DFT results

When an Al-on-Si substitution (AlSi) in hexagonal BaGeSi3O9 (#188) is calculated with r2SCAN with HSE06 band edges (remark: further charges may be stable), the ε(0/-) − Ev is 1.92 eV and the Ec − ε(0/-) is 4.08 eV.
We ran r2SCAN with HSE06 band edges on a Li-on-Zn substitution (LiZn) in cubic BaZn3Sn4O12 (#204) (under the most favorable growth conditions for the defect) and found that its defect formation energy at the valence band maximum (q = +1) is 1.26 eV and its defect formation energy at the valence band maximum (q = -1) is 2.66 eV.